| crystal | symmetry | system | functional | calculated minimum direct energy gap [eV] |
|---|---|---|---|---|
| BaPbSn2F8 | C2/m, No. 12 | freestanding sheet, 1 layer | rev-vdW-DF2 | 4.335 |
| BiSbSeTe2 | P2/m, No. 10 | - | DFT-HSE06 | 0.546 |
| GeSiO4 | P21/c, No. 14 | (0 1 0) facet, 6.5 Å film | DFT-PBEsol | 3.016 |
| CaGa2As2 | R-3m, No. 166 | (11-20) facet, 8.1 Å film | DFT-HSE06 | 0.739 |